When RuCp2 adsorbed on Ru(10-15) precovered with 11.8 H per nm² (surface cell area 1.69 nm²) is calculated with rev-vdW-DF2 (remark: this method missed its lab check on clean surfaces; an adsorbate's ring lies on the surface, and has nearly left its metal; an adsorbed state may be short-lived; it binds differently on the clean surface), the change in adsorption energy relative to the clean surface (positive = weaker binding) is 1.14 eV.

When CH3CH(CH3)OH adsorbed on Rh(111) precovered with 3.0 CH2CHCH2 per nm² (1.01 nm² cell) is calculated with RPBE//rev-vdW-DF2 (remark: the same calculation in rev-vdW-DF2 missed its lab check on clean surfaces; it binds differently on the clean surface), the change in adsorption energy relative to the clean surface (positive = weaker binding) is 0.34 eV.